Computed values

* YZnGa3 (space group I4mm): N12 (remark: doubtful: it includes the strain energy of another functional's geometry) formation energy -0.47 eV/atom